{"compound": "TaIrO4", "space_group": "I41md, no. 109", "method": "r2SCAN", "average frequency weighted by the Ir partial VDOS [cm⁻¹]": 189, "average frequency weighted by the Ta partial VDOS [cm⁻¹]": 167, "average frequency weighted by the O partial VDOS [cm⁻¹]": 496}
{"compound": "Zr3Ge", "space_group": "P42/n, no. 86", "method": "r2SCAN", "average frequency weighted by the Zr partial VDOS [cm⁻¹]": 145, "average frequency weighted by the Ge partial VDOS [cm⁻¹]": 181}